First-principles data

crystal; system; functional; remark; result
monoclinic ZrO2; iridium on the zirconium site (IrZr), charge state -2, total spin 1/2, approximate point group C1; PBEsol on HSE06 geometries; this charge is never the stable one; "sum of Ir atomic spin populations 0.75 electrons; sum of O atomic spin populations 0.24 electrons; sum of Zr atomic spin populations 0.01 electrons"
alpha-quartz SiO2; iridium interstitial (Ir_i), charge state +2, total spin 1/2, approximate point group C1; DD-PBE0 on HSE06 geometries; -; "sum of Ir atomic spin populations 0.87 electrons; sum of O atomic spin populations 0.12 electrons; sum of Si atomic spin populations 0.00 electrons"